{"formula": "gaseous Rh(acac)", "case": "name: (acetylacetonato)rhodium", "xc": "ωB97X-D3(BJ)", "remark": "a ground state's spin is unsure", "charge on the Rh atom from Hirshfeld population analysis (HPA) [e]": 0.26, "acac ligand charge (Hirshfeld) [e]": -0.26}
{"formula": "tetragonal P4mm BaTiO3(001) slab between two Ru-terminated RuAl(001) contacts held at the same potential", "case": "16 cation planes thick, ending in TiO2 below and BaO above, CsCl-type RuAl strained to fit the film, abrupt single-domain model, polarized toward the top interface", "xc": "TASK on r2SCAN+rVV10 geometries", "remark": "not checked against measurements; the electrode is strained by up to 5.9%; carriers spilled into the film in r2SCAN+rVV10, so barriers and fields reflect a pinned band edge, not the interface", "out-of-plane electric field in the film (negative when opposite to the polarization) [MV/cm]": -2.9}
{"formula": "antipolar orthorhombic (Pbca) Hf0.5Zr0.5O2 with W on 6.25% of the cation sites and charge-compensating vacancies on 3.12% of the cation sites", "case": "stress-free, one quasi-random Zr15Hf14W2O64 cell", "xc": "r2SCAN+rVV10", "remark": "not checked against measurements", "relative energy (polar Pca2_1 phase = 0) [meV per formula unit]": -1.5}
{"formula": "an isolated pair of neutral Mg and Os atoms", "case": "lowest electronic state found, head-on collision, by centre-of-mass energy", "xc": "scalar-relativistic LDA", "remark": "not checked against measurements", "distance of closest approach at 300 eV [angstrom]": 0.771, "distance of closest approach at 1000 eV [angstrom]": 0.545, "distance of closest approach at 3000 eV [angstrom]": 0.3772}
{"formula": "electron-impact fragmentation of ZrCl2 gas into the cation ZrCl⁺ and the atomic anion Cl⁻", "xc": "B2GP-PLYP-D3(BJ)//ωB97X-D3(BJ)", "remark": "not checked against measurements", "thermochemical reaction threshold ΔE(0 K) [eV]": 8.40}
{"formula": "gaseous AsHBr⁺", "case": "cation of: bromohydridoarsenic", "xc": "ωB97M-V//ωB97X-D3(BJ)", "spin multiplicity of the ground state": 1}
{"formula": "4H-carborundum", "case": "complex of a Ti dopant on a Si site and a Si vacancy, 4H polytype, charge -3, spin 1/2, on the hexagonal site of Si and the quasi-cubic site of Si, about C1 symmetry, nucleus: C with 3 Si at 1.80 to 1.82 Å, 3.37 Å from the atom with the most spin", "xc": "HSE06 hybrid DFT", "remark": "rough, as it's sensitive to the k-mesh", "smallest-magnitude principal value of the ¹³C hyperfine tensor [MHz]": 8.74, "intermediate-magnitude principal value of the ¹³C hyperfine tensor [MHz]": 8.80, "¹³C hyperfine tensor eigenvalue with the largest absolute value [MHz]": 26.1, "core-polarization contribution to the ¹³C isotropic hyperfine coupling constant [MHz]": -6.23}
{"formula": "NH2 on C/Rh(111) at an C precoverage of 4.0 atoms/nm²", "case": "1.01 nm² cell", "xc": "optB88-vdW//rev-vdW-DF2", "remark": "the same calculation in rev-vdW-DF2 missed its lab check on clean surfaces", "energy of formation from NH3(g) and H2(g) [eV]": -0.32, "adsorption energy difference from the bare surface (positive if weaker) [eV]": 0.16}
{"formula": "gaseous GaF3(NH3)", "xc": "PBE0-D3(BJ)", "central-atom-to-ligand Ga-F distance [angstrom]": 1.748, "central-atom-to-ligand Ga-N distance [angstrom]": 2.042, "partial charge on the central Ga from IAO population analysis [e]": 1.48, "Bader charge of the central Ga atom [e]": 2.06}
{"formula": "Al bearing 3 N(CH3)2 ligands, adsorbed on the mixed Al–Co-terminated (110) facet of CoAl", "xc": "RPBE//rev-vdW-DF2", "remark": "the same calculation in rev-vdW-DF2 missed its lab check", "E_ads (negative if bound) [eV]": -0.68, "formation energy ΔE_f with respect to solid aluminum and gaseous CH4, NH3 and H2 [eV]": 5.78}
{"formula": "Al(Me-amd)(C2H5) adsorbed on Al/Ni-terminated NiAl(110)", "case": "Me-amd: N,N'-dimethylacetamidinate", "xc": "rev-vdW-DF2", "minimum adsorbate–surface Al–Ni distance [angstrom]": 2.34, "shortest aluminum-aluminum bond from adsorbate to surface [angstrom]": 2.97, "minimum adsorbate–surface N–Al distance [angstrom]": 2.23, "length of the longest Al-C bond within the adsorbed species [angstrom]": 2.45, "longest intra-adsorbate C-C bond length [angstrom]": 1.53, "length of the longest Al-N bond within the adsorbed species [angstrom]": 2.03}
{"formula": "α-PdCl2(110)", "case": "reaction Pd(NH3)2* + 2 Cl* → Pd vacancy + PdCl2(NH3)2(g) at a top Pd atom (originally bonded to 4 Cl), 1.55 nm² cell", "xc": "RPBE//r2SCAN+rVV10", "remark": "not checked against measurements", "energy to desorb the etch product [eV]": 1.25}
{"formula": "W at the (21-31) twin boundary in hcp Ru", "case": "substituting for Ru 2.2 Å from the boundary plane, one solute atom per 0.93 nm²", "xc": "r2SCAN meta-GGA", "remark": "this method missed its lab check", "segregation energy relative to a substitutional site in bulk Ru (negative = favorable segregation) [eV]": -0.17}
{"formula": "cleavage of the Al–N bond by aqueous HF2⁻ in the Al(OH)2(H2O)-NHAl(OH)2(H2O) cluster model of AlN", "case": "3 further explicit waters, etchant at 1 mol/L, a path on which the metal first binds the new group", "xc": "LC-ωPBE-D3(BJ)/SMD//B3LYP-D4", "remark": "this method missed its lab check; the metal has fewer neighbors than in many solids, so may react far more easily than its film; the metal may hold too few waters; ωB97M-V's barriers on metals are below measured ones; forms with a further bridge, which can be much lower, were left out", "activation free energy at 25 °C (largest rise from the reactants or any earlier minimum) [kJ mol⁻¹]": 46.0, "log10 of the pseudo-first-order Eyring rate constant per bond in s⁻¹ at 25 °C and 1 mol/L etchant": 4.7}
{"formula": "amorphous-phase InGaZnO4", "case": "Ga atom (bonded to 4 O; 2.89 Å from the defect) at an O vacancy (charge 0; the missing O was bonded to 3 In and 1 Ga; nearest metals In at 1.9 Å, In at 2.0 Å, In at 2.5 Å, Ga at 2.5 Å and Ga at 2.9 Å)", "xc": "r2SCAN meta-GGA", "remark": "such values missed their lab check; a learned potential made the glass", "quadrupole interaction constant C_Q of the ⁷¹Ga nucleus [MHz]": -11.2, "electric field gradient asymmetry parameter": 0.69}
{"formula": "a-InGaZnO (In:Ga:Zn = 2:1:1)", "case": "O atom (bonded to 3 In and 1 Ga; 3.04 Å from the defect) at an O vacancy holding one H (charge +1; as H on metal; the missing O was bonded to 1 In, 1 Ga and 2 Zn; nearest metals In at 1.9 Å, Zn at 2.0 Å, Zn at 2.1 Å, Ga at 2.2 Å and Ga at 3.6 Å)", "xc": "LAK on r2SCAN geometries", "remark": "such values missed their lab check; a learned potential made the glass", "¹⁷O quadrupolar coupling constant C_Q [MHz]": -2.62}
{"formula": "atomic Br adsorbed on Mo/Si-terminated tetragonal MoSi2(110)", "xc": "detailed balance with unit sticking on rev-vdW-DF2", "remark": "this method missed its lab check on binding energies", "log10 of the rate constant for desorption in s⁻¹ at 200 °C": -20.9, "log10 of the rate constant for desorption in s⁻¹ at 300 °C": -14.9, "log10 of the rate constant for desorption in s⁻¹ at 400 °C": -10.6}
{"formula": "Zr3Rh5", "sg": "Cmcm", "case": "r2SCAN structure, axes b < c < a", "xc": "r2SCAN + Boltzmann transport with a constant mean free path", "remark": "this method missed its lab check; the bands' parts of the mean Hall coefficient nearly cancel, so unequal scattering could change even its sign", "single-band carrier concentration at 295 K from the absolute value of the mean R_H [×10²² cm⁻³]": 19.7, "Hall mobility at 295 K normalized to a 1 nm mean free path [cm² V⁻¹ s⁻¹]": 0.124}
{"formula": "amorphous Al2O3 surface with an F coverage of 7.2 nm⁻²", "case": "top Al atom (originally bonded to 2 O and 2 F) carrying 2 py (py = pyridine), 1.11 nm² cell", "xc": "r2SCAN+rVV10", "remark": "a state may be metastable; crowded by its periodic images; one patch of a glass that a learned potential made; the surface is metastable, as it has a lower form", "Bader net atomic charge (NAC) of Al [e]": 2.58, "overall QTAIM (Bader) charge of the ligands [e]": 0.09, "Al atom outward displacement [angstrom]": 0.19, "minimum bond length of the Al atom to the surface [angstrom]": 1.78, "no. of Al-surface bonds left": 3}
{"formula": "β-Si3N4(0001) with 6.0 NH2 and 6.0 NH per nm²", "case": "Cl atom (in Cl4H2NSi2; bonded to Si; Cl-Si 2.09 Å) of the adsorbed product of the step N-Si(SiCl3)Cl2* + NH3 → N-Si(SiCl3)Cl(NH2)* + HCl (earlier: Si2Cl6 binds at N-H and loses Cl as HCl; SiCl3 = trichlorosilyl), coverage 0.67 per nm²", "xc": "PBEsol ΔSCF on r2SCAN+rVV10 geometries", "remark": "its lab check passed, but had no case like this; the product may have lower forms", "Cl 2p3/2 core ionization energy (relative to the vacuum level of the surface with no adsorbate, calibrated using one experimental peak) [eV]": 203.73}
{"formula": "hydroxylated wurtzite ZnO(0001) with 5.6×10¹⁴ cm⁻² bridging OH groups", "case": "reaction OH* + CF3COOH → O2CCF3* + H2O (surface group's replacement), 1.08 nm² cell", "xc": "r2SCAN+rVV10", "remark": "the polar slab has an unscreened field; the product isn't quite the equation's", "d_Zn-O (new bond, final state) [angstrom]": 2.08}
{"formula": "Mo(110) (clean surface)", "case": "reaction Hf(NEtMe)4 → Hf(NEtMe)3* + NEtMe* (Hf(NEtMe)4 = tetrakis(ethylmethylamido)hafnium), 1.12 nm² cell", "xc": "r2SCAN+rVV10", "remark": "this method missed its lab check on barriers; an unconfirmed saddle; crowded by its periodic images", "energy barrier with respect to the adsorbed state [eV]": 0.58, "E_TS relative to the separated reactants [eV]": -3.05}
{"formula": "ZnSe (zinc monoselenide)", "sg": "F-43m", "case": "pure-edge Lomer dislocation with b = a/2⟨110⟩, Burgers vector 1/2⟨110⟩, line along ⟨110⟩, glide plane (001), lowest core structure found, dipole array with cores 19 Å apart", "xc": "r2SCAN meta-GGA", "remark": "not checked against measurements; the crystal between the cell's cores is strongly sheared", "smallest Zn-Se bond distance at the Zn core [angstrom]": 2.33, "maximum Zn–Se bond length at the Zn core [angstrom]": 2.66, "d(Zn-Zn) at the Zn core [angstrom]": 2.30}
{"formula": "methyl-terminated amorphous SiO2 with residual OH (2.8 Si-CH3 and 1.4 OH per nm²), a model of SiOCH", "case": "reaction [C4H11O3Si]* + Ru(tmm)(CO)3 → [C4H11O3Si]Ru(tmm)(CO)2* + CO (Ru(tmm)(CO)3 = tricarbonyl(trimethylenemethane)ruthenium) at a full inhibitor layer of butyltrihydroxysilane (bound by Si(nBu)(OH)3 → SiC4H11O3* + H*; 2.8 per nm²), less one molecule per cell,, 1.45 nm² cell", "xc": "optB88-vdW//r2SCAN+rVV10", "remark": "not checked against measurements; one patch of a glass that a learned potential made; the slab may have a lower form", "reaction energy with the products still adsorbed, referenced to the separated reactants [eV]": 0.52, "net reaction energy with reactants and products at infinite separation [eV]": 0.71}
{"formula": "2H-aluminium nitride", "case": "K dopant on an Al site, charge -2, no free-carrier scattering, 1e20 defects/cm³, averaged over directions", "xc": "r2SCAN + T-matrix and Boltzmann transport", "remark": "this method missed its lab check on dopants that give free carriers", "κ_L (300 K, defect mass perturbation only) [W m⁻¹ K⁻¹]": 302}
{"formula": "cubic strontium titanium oxide", "case": "Ru dopant on a Sr site", "xc": "DD-RSH-CAM", "FWHM at 300 K of the luminescence from hole capture by a centre of charge +1 [eV]": 0.65}
{"formula": "Si-site N in free-standing WSi2N4 single layer", "xc": "rev-vdW-DF2", "remark": "an unsure charge correction; such values missed their lab check", "(−1/−2) charge transition level above the VBM [eV]": 1.78, "(−1/−2) charge transition level below the CBM [eV]": 0.30, "(-1/-2) charge transition level relative to the vacuum level [eV]": -3.56}
{"formula": "reaction Ir(acac)3(g) + Al(CH3)3(g) → IrAl(s) + 6 C2H4(g) + 6 CO(g) + 3 H2(g)", "case": "acac: acetylacetonate", "xc": "r2SCAN+rVV10//rev-vdW-DF2", "remark": "this method missed its lab check, putting depositions too far uphill", "E_elec(products) − E_elec(reactants) [eV]": 10.58, "thermodynamic driving force as ΔG of reaction at 200 °C, each gas at 1 bar [eV]": 0.06, "thermodynamic driving force as ΔG of reaction at 300 °C, each gas at 1 bar [eV]": -1.85, "thermodynamic driving force as ΔG of reaction at 400 °C, each gas at 1 bar [eV]": -3.74}
{"formula": "Ir(111) with a quarter monolayer of O adsorbed at fcc hollows in a (2×2) pattern", "case": "Zr atom (bonded to 3 N and 5 C, and to O of the surface) of intact adsorbed ZrCp(NMe2)3, coverage 0.98 per nm²", "xc": "RPBE ΔSCF on r2SCAN+rVV10 geometries", "remark": "not checked against measurements; less sure for a transition metal in a compound", "core-level Zr 3d5/2 binding-energy shift (relative to Zr bonded to 3 N and 5 C in gaseous ZrCp(NMe2)3, after adding the adsorbate-free surface's work function) [eV]": 0.50}
{"formula": "(110)-oriented silicon with hydrogen surface termination outside the reaction site", "case": "band of the bend of SiH bonded to Ge and two Si (2 modes per cell) at the reacting site before the step SiH2Cl* → SiH* + HCl(g) (at two bonded surface atoms (Ge-SiH2Cl and Ge-H)), 1.3 nm² cell", "xc": "r2SCAN+rVV10", "harmonic frequency ω of the band's lowest-frequency mode [cm^-1]": 623, "upper end of the band's harmonic frequency range [cm^-1]": 633}
{"formula": "an isolated pair of neutral K and Mo atoms", "case": "lowest electronic state found, spin-unrestricted", "xc": "scalar-relativistic PBE0", "remark": "unlike r2SCAN's", "number of unpaired electrons (n_α − n_β) at r = 1.8 Å": 3}
{"formula": "near-interface Si dangling-bond defect backed by one Si and two O in SiO2 on Si(001) (model 2)", "case": "0.9 Å into the amorphous SiO2 from interface 1, total charge 0, reaction: Si-H + HF → Si-F + H2", "xc": "HISS", "remark": "one path at one site in one model; not checked against measurements", "barrier height for the reverse reaction [eV]": 2.79}